| formula | space group | system | method | remark | result |
|---|---|---|---|---|---|
| RuSi2 | Fm-3m | constrained to the CoSi2 lattice | LDA | - | lowest optical-branch frequency at the BZ center (negative for an imaginary mode) 400.1 cm^-1 |
| TaReS2Se2 | P-6m2 | - | LDA | - | mean density of states in a window of roughly ±0.2 eV centred on E_F 0.743 states/eV per atom |
| ordered SnS0.2Se0.2Te0.6 | I4mm | (110) biaxial strain, ε_∥ = +3%, ε_⊥ = 0 | CHGNet 0.3.0 (machine-learned potential) | - | energy difference ΔE with respect to the unstrained lattice 7.615 meV atom⁻¹; average in-plane stress (σ_xx + σ_yy)/2 (tensile > 0) 1.103 GPa |
| Sc2Ge2Se5 | P-3m1 | - | PBE0 | - | calculated E_gap 1.9 eV |
| CoBrCl | - | sheet, +1.5% biaxial strain in its plane | HSEsol | - | E_vac − E_CBM 4.1 eV |
| WVS4 | P-6m2 | (0001) biaxial strain, ε_∥ = +1%, ε_⊥ = 0 | PBE+D3(BJ) | - | calculated E_gap 0.0 eV |
| ordered Ga0.5Al0.5As | P3m1 | P3m1 site ordering, fraction of unlike pairs = 33% | GFN1-xTB (tight binding) | - | atomic volume 23 Å3/atom |
| tin monotelluride | - | 2D sheet, in-plane uniaxial ε = -1.5%, ⊥ shortest lattice translation | PBE | doubtful: the k-points may have missed a band edge, or a crossing of bands | VBM depth below vacuum 4.0 eV |
| gadolinium orthogallate | R3c | - | MACE-MPA-0 (machine-learned potential) | - | G_VRH 59.62 GPa; E_VRH 153.6 GPa; elastic constant C11 278.3 GPa; elastic constant C12 147.4 GPa; elastic constant C13 70.92 GPa; elastic constant C33 113.0 GPa |
| ordered Cs0.5K0.5Br | P-3m1 | (0001)-plane biaxial strain: +1.5% | r2SCAN | - | energy difference ΔE with respect to the unstrained lattice 1.086 meV atom⁻¹; average in-plane stress (σ_xx + σ_yy)/2 (tensile > 0) 0.316 GPa |
| TaNb3V4O20 | Pm | - | r2SCAN | - | magnetic moment 0.0 μ_B/atom |
| Cr3MnSi4 | R3 | (0001) biaxial strain, ε_∥ = +1.6%, ε_⊥ = 0 | MACE-MPA-0 (machine-learned potential) | - | energy difference ΔE with respect to the unstrained lattice 8.705 meV atom⁻¹; average in-plane stress (σ_xx + σ_yy)/2 (tensile > 0) 6.820 GPa |